DFT results

Crystal  Space group  Method  Remark  Mean density of states in a window of roughly ±0.4 eV centred on EF [states/eV per atom]
C15 HfZn2  No. 227  GGA-PBEsol  doubtful  0.896
titanium tin sulfide (Ti3SnS8)  No. 164  PBE+rVV10L  -  0.203